| Compound | System | Method | Remark | Binding energy Eb (> 0 if bound) with respect to the H interstitial 7.0 Å deep in Ge, for EF at the Ge VBM [eV] | Binding energy relative to interstitial H at a depth of 7.0 Å in the Ge (positive if bound) with the Fermi level at Ge midgap [eV] | Binding energy relative to interstitial H at a depth of 7.0 Å in the Ge (positive if bound) with the Fermi level at the Ge conduction band minimum [eV] |
|---|---|---|---|---|---|---|
| near-interface Ge DB (three Ge back bonds) with extra H in SiO2/Ge(001) | 1.0 Å into the Ge from interface 2 | DFT-HSE06 | one site in one model; a lower structure may be missing; not checked against measurements | 1.99 | 1.99 | 1.37 |